rev-vdW-DF2//r2SCAN+rVV10 predicts that the etch step (*CH2)SiF3 + HCl(g) → *CH3 + SiClF3(g) (HCl breaking the last Si-C back bond) on α-cristobalite SiO2(101) with 4.9 single silanols per nm² (1.63 nm² cell) (remark: not checked against measurements) has an E$_{ads}$ of the reactant (negative if bound) of -0.43 eV, a ΣE(isolated products) − ΣE(isolated reactants) of -0.51 eV, a final-state energy relative to the separated reactants (products still adsorbed) of -0.68 eV and a desorption energy E$_{des}$ of the volatile product of 0.17 eV.